Er2Al (Pnma): theory against experiment

Density
- calculated, r2SCAN meta-GGA: 7.9 g/cm³
- experiment: 8.062 g/cm³ (X-ray density)